DFT results

Q: What does DFT (PBEsol) give for Cd2CaO3 (Cmmm)?
A: The V/N is 14.8 Å³ per atom.

Task: estimate the r2SCAN meta-GGA result for WHf4C5 (R3m).
Answer: near-Fermi-level density of states (DOS, window half-width ≈ 0.2 eV) 0.380 states/eV per atom